Computed values

evGW0@r2SCAN run on ZnCdHg2S4 (space group I-4) finished: calculated E_gap = 1.4 eV
HISS run on trigonal Sr3SSe2 (space group P-3m1), +1% uniaxial strain along [1-100] finished: calculated E_gap = 3.5 eV